Simulation summary

Task: estimate the rev-vdW-DF2 result for the reaction CCHO* → CCO* + H* on Ru(10-11) (remark: not checked against measurements).
Answer: reaction energy with each species adsorbed separately -0.30 eV